Simulation summary

Compound; System; Method; Remark; Lowest-formation-energy charge state at the VBM of orthorhombic HfO2 [e]; Most stable charge state for EF at the conduction band minimum of orthorhombic HfO2 [e]
interstitial H near the interface of orthorhombic HfO2(100) on amorphous SiO2; 4.0 Å into the orthorhombic HfO2 from interface 2, bonded to 1 O at charge +1, bonded to 3 Hf at charge -2; DFT (r2SCAN); "one site in one model; shallow levels aren't counted"; 1; -1